DFT-PBEsol gives the Co-Fe-Ni compound Co<sub>3</sub>FeNi<sub>2</sub> in P3m1 an energy of formation of 0.03 eV per atom.